Calculated properties

According to DFT-r2SCAN, a substitutional W impurity at the Zr site (WZr) in Zr2MgAs2 (space group P4/mbm, No. 127) (1 out of 12) has a density of states within about 0.4 eV of the Fermi energy of 0.497 states/eV per atom.

At the DFT-r2SCAN level, the (11-20) WCrN2 surface (space group R3m, No. 160) (4.3-Å-thick slab) (remark: not the ground state) shows a workfunction of 4.29 eV.

According to DFT-PBEsol, Mo3Nb2Hf3C4 (space group P3m1, No. 156) has a density of states within about 0.4 eV of the Fermi energy of 0.701 states/eV per atom.

At the optB88-vdW level, a neutral Nb vacancy (next to 6 N) in Ta2Nb4CN5 (space group C2/m) (36-atom cell) shows a density of states within about 0.4 eV of the Fermi energy of 0.303 states/eV per atom.

At the PET-OMat-S (machine-learned potential) level, a neutral Al-site vacancy (VAl) in Al2Y6N (space group Fm-3m, No. 225) (36-atom simulation cell, with respect to the elemental phases) shows an E_f of 2.74 eV.

At the DFT-r2SCAN level, Ni5PdFe4 (space group Pmmm, No. 47) shows a magnetic moment of 1.50 μB per atom.

According to vdW-DF2, a substitutional Sb impurity at the Te site (SbTe) in TaHfSe3Te (space group P3m1, No. 156) (1 out of 4) (remark: doubtful: it includes the strain energy of another functional's geometry) has a substitution energy E_sub of 0.74 eV.

According to DFT-r2SCAN, the (10-10) Sn3Pb3S2Se4 surface (space group P-3m1, No. 164) (7.3-Å-thick slab) has a surface energy σ of 0.28 J m⁻².

At the PET-MAD-S 1.6 (machine-learned potential) level, a neutral As-on-Ga antisite (AsGa) (site 2 of 2) in Al2Ga2In3As7 (space group P1, No. 1) (28-atom simulation cell, with respect to the elemental phases) shows an E_f of 2.04 eV.

According to PBEsol+SOC, Cl substituting for O in Rb2AcOsO6 (space group Fm-3m) (16.7% Cl) has a density of states within about 0.4 eV of the Fermi energy of 0.537 states/eV per atom.

According to DFT-r2SCAN, a substitutional Si impurity at the Ge site (SiGe) in HfSr3Ge2O9 (space group P-3m1, No. 164) (1 out of 6) has an a of 5.489 angstrom, a lattice parameter c of 6.753 angstrom, an average nearest-neighbor distance at the 6-coordinate dopant site of 1.831 angstrom and a relative change in mean atomic volume of -1.270 %.

According to DFT-PBEsol, Ni3Co2 (space group C2/m, No. 12) has a mean atomic volume of 10.4 Å³ per atom.

According to DFT-PBEsol, a neutral Ti-site vacancy (VTi) (site 2 of 3) in Ti5Te (space group Cmmm, No. 65) (Ti-rich case, periodic cell with 36 atoms) has an E_f of 1.83 eV.

At the DFT-PBEsol level, Sn2GeSi4C3 (space group Cm, No. 8) (remark: doubtful: the cell and its end members may not have kept one structure) shows a formation energy referenced to the Cm phases of Sn3Si4C3 and Ge3Si4C3 of -13.79 meV per atom.

At the HSE12s level, a substitutional Hf impurity at the Sc site (HfSc) in MnScAsO (space group P4/nmm, No. 129) (1 out of 8) shows a highest spin moment of any atom of 4.103 μ_B.

At the TASK level, In2SbAsS6Se2 (space group P1) shows a conduction-band effective mass of 1.36 m_0.

At the DFT-r2SCAN level, the (110) TaKN2 surface (space group I-42d, No. 122) (8.2-Å-thick slab) shows a conduction band minimum below the vacuum level of 2.38 eV.

According to PET-OMat-S (machine-learned potential), Ni2ZrMg (space group P4/mmm, No. 123) has a mean atomic volume of 15.3 Å³ per atom.

At the DFT (LDA) level, a substitutional Se impurity at the O site (SeO) (site 4 of 8) in TiNb2HfO8 (space group Pm, No. 6) (1 out of 16) (remark: doubtful: it includes the strain energy of another functional's geometry) shows a substitution energy E_sub of 3.96 eV.

According to r2SCAN+SOC, TiW4 (space group I4/m) has a ΔHf of -0.05 eV per atom.

According to DFT-r2SCAN, the (001) Co2Cr surface (space group Cmcm, No. 63) (5.9-Å-thick slab) (remark: doubtful) has a density of states within about 0.2 eV of the Fermi energy of 0.964 states/eV per atom, a degree of spin polarisation around EF of -18.62 % and a highest spin moment of any atom of 2.823 μ_B.

According to PBEsol+SOC, the (100) B19 AuTi martensite surface (4.6-Å-thick slab) has a density of states within about 0.2 eV of the Fermi energy of 1.316 states/eV per atom, a highest spin moment of any atom of 0.965 μ_B and a max. abs. orbital moment on a single atom of 0.020 μ_B.

According to optPBE-vdW, the (100) Al2Ga3InN6 surface (space group C2, No. 5) (14.4-Å-thick slab) has a theoretical smallest valence-to-conduction band gap at the same k-point of 1.654 eV.

At the DFT-PBEsol level, Al2EuGe2 (space group P-3m1, No. 164) shows a density of states within about 0.2 eV of the Fermi energy of 1.005 states/eV per atom, a degree of spin polarisation around EF of 86.20 % and a highest spin moment of any atom of 6.731 μ_B.

At the DFT-r2SCAN level, InHf2C MAX phase (space group P63/mmc, No. 194) shows a density of states within about 0.4 eV of the Fermi energy of 0.257 states/eV per atom.

At the PET-OMat-S (machine-learned potential) level, a substitutional As impurity at the Ge site (AsGe) in NiPtTi2Ge2 (space group P-4m2, No. 115) (1 out of 8) shows a substitution energy E_sub of -0.06 eV.

According to DFT-r2SCAN, AuMnO3 (space group P21/m, No. 11) (remark: not the ground state) has a ΔHf of -1.10 eV per atom.

At the DFT (LDA) level, Cd substituting for Zn in ZnCN2 (space group I-42d) (1 in 12) (remark: doubtful: it includes the strain energy of another functional's geometry) shows a substitution energy E_sub of 1.05 eV.

According to DFT-PBEsol, BeSnPbSe3 (space group P21/m, No. 11) (remark: doubtful: the gap is so narrow that the bands may be crossed or inverted) has a theoretical band gap of 0.11 eV.

According to optB86b-vdW, Pb substituting for Al (8-fold site) in RhCo2NiAl4 (space group R-3m) (25% Pb) has a density of states within about 0.4 eV of the Fermi energy of 0.610 states/eV per atom, a net magnetic moment of the simulation cell (spin only) of 0.001 μ_B and a highest spin moment of any atom of 0.000 μ_B.

According to DFT-HSE06, Rb2ZrBr6 (space group Fm-3m) has a theoretical smallest valence-to-conduction band gap at the same k-point of 3.930 eV.

According to DFT-HSE06, the (10-10) CuScGe surface (space group P-62m, No. 189) (11.1-Å-thick slab) has a workfunction of 3.02 eV.